Simulation summary

vdW-DF2 run on TiNi (titanium nickelide) (P4/nmm) finished: density of states at the Fermi energy = 1.061 states/eV per atom, mean carrier speed at the Fermi energy = 2.172 10⁵ m/s
LDA (VWN) run on LiAg3 (P6_3/mmc), +3% biaxial strain in the (0001) plane, other dimensions held finished: density of states at the Fermi energy = 0.315 states/eV per atom
SCAN run on bcc elemental iron (Im-3m), +1.5% uniaxial strain along [110] finished: density of states at the Fermi energy = 0.899 states/eV per atom, mean carrier speed at the Fermi energy = 3.996 10⁵ m/s, DOS spin polarization near E_F = -53.87 %, max. atomic spin moment m_s = 2.541 μB [observed: unstrained Fe (Im-3m): ordered moment = 2.2 μB (for Fe, polarized neutron diffraction)]
PBE run on TaCuAl2 (I-4m2) finished: density of states at the Fermi energy = 0.718 states/eV per atom, mean carrier speed at the Fermi energy = 3.608 10⁵ m/s